Computed values

NaBa8Sb7O24 (space group I-4m2, No. 119) by perturbation theory for the dielectric response (r2SCAN) -> high-frequency dielectric constant ε_∞ used in the polaron model 6.02
strontium gallate (space group Pmmn, No. 59) by DFT (r2SCAN) -> high-frequency dielectric constant ε_∞ used in the polaron model 3.48, static dielectric constant used in the polaron calculation 11.7, textbook estimate of the carrier saturation velocity v_sat 1.43 10⁵ m/s